Calculated properties

formula; symmetry; system; method; remark; result; experiment
perovskite KMgF3; Pm-3m; -; PBE0@PBE; -; "calculated widest band gap in the vicinity of the Fermi level 10.44 eV; calculated HOMO-LUMO energy gap ΔEHL 10.44 eV"; -
ordered Mg0.4Cd0.2Zn0.4O; No. 8; neutral missing Mg atom (site 2 of 2), 30-atom simulation cell; DFT (r2SCAN); -; "calculated widest band gap in the vicinity of the Fermi level 1.566 eV; calculated HOMO-LUMO energy gap ΔEHL 0.000 eV"; -
InAl2P3; No. 156; -; B3LYP; -; "calculated widest band gap in the vicinity of the Fermi level 2.609 eV; calculated HOMO-LUMO energy gap ΔEHL 2.609 eV"; -
Ge3Si3N8; C2; -; HSE06@PBE; -; "calculated widest band gap in the vicinity of the Fermi level 4.335 eV; calculated HOMO-LUMO energy gap ΔEHL 4.335 eV"; -
ZnTe; No. 181; As substituting for Te, dopant: As, 8.33%; DFT (r2SCAN); -; "calculated widest band gap in the vicinity of the Fermi level 0.888 eV; calculated HOMO-LUMO energy gap ΔEHL 0.000 eV"; undoped ZnTe (F-43m): band gap 2.26 eV (298 K)
ordered W0.25Mo0.75S2; No. 187; As substituting for S (site 4 of 4), site fraction 1/24; DFT (r2SCAN); doubtful; calculated widest band gap in the vicinity of the Fermi level 0.515 eV; -
spinel MgIn2O4; -; neutral missing O atom, 28-atom simulation cell; DFT (r2SCAN); -; "calculated widest band gap in the vicinity of the Fermi level 1.341 eV; calculated HOMO-LUMO energy gap ΔEHL 1.341 eV"; -
LiHS; No. 26; P substituting for S (site 1 of 2), site fraction 1/8; HSE06@PBE; -; "calculated widest band gap in the vicinity of the Fermi level 2.151 eV; calculated HOMO-LUMO energy gap ΔEHL 1.557 eV; net μ_spin per cell 1 Bohr magnetons; largest single-site spin moment (m_max) 0.289 Bohr magnetons"; -